Calculated properties

When Cu3ScIn2O6 [C2/m] is calculated with HSE06 (remark: doubtful: it includes the strain energy of another functional's geometry), the energy of mixing from CuInO2 and CuScO2 in the R-3m structure is 17.70 meV/atom.